First-principles data

[DFT (r2SCAN)] hexagonal YbCu5: ⟨q_Bader⟩(Yb) = 1.43 e, ⟨q_Bader⟩(Cu) = -0.29 e
[DFT (r2SCAN)] CaPd6Al4 (space group P-6m2): ⟨q_Bader⟩(Ca) = 1.43 e, ⟨q_Bader⟩(Pd) = -1.37 e, ⟨q_Bader⟩(Al) = 1.70 e